Compound & Space group & System & Method & Volume [Å³/atom] \\
\hline
LaCu2Ga3 & P6/mmm & +0.8% biaxial strain in the (10-10) plane & r²SCAN+SOC & 17.4 \\